According to DFT-PBEsol, the (110) surface of ScNi2Sb [Fm-3m] (6.5 Å film) has a nearest-neighbor distance averaged over all atoms of 2.604 Å, a vertical distance between the film's topmost and bottommost nuclei of 4.500 Å and a shortest interatomic contact of 2.545 Å.
At the DFT-HSE06 level, the (11-20) InAl4N2P3 surface [R3m, no. 160] (7.3 Å film) shows a surface energy of 0.67 J/m2.